Simulation summary

Ir2ZrSc (P4/mmm) was studied in PBEsol, where its density of electronic states g(E) within roughly 0.2 eV on either side of the Fermi level equals 0.525 states/eV per atom, its Fermi-surface average of vF equals 4.737 10⁵ m/s, its direction-averaged ωp equals 5.455 eV, its in-plane Drude plasma frequency equals 4.325 eV, its c-axis Drude plasma frequency equals 7.202 eV and its direction-averaged ρλ equals 10.75 10⁻¹⁶ Ω m². Within r2SCAN, Ga2Ni3Mn (P-3m1) ((0001) plane strained biaxially by +1.5%) is found to have a density of electronic states g(E) within roughly 0.2 eV on either side of the Fermi level of 0.592 states/eV per atom, a spin polarization near EF of -30.14 %, a maximum spin magnetic moment on a single atom of 3.841 μB, a ΔE vs. the undeformed cell of 5.920 meV/atom and a direction-averaged in-plane stress σip (positive for tension) of 5.021 GPa.